{"formula": "Ge3Nb3O14", "sg": "No. 2", "xc": "HSE06", "calculated band gap [eV]": 2.21}
{"formula": "Na2Sn3ON2", "sg": "Cm", "xc": "HSE06", "calculated band gap [eV]": 1.65}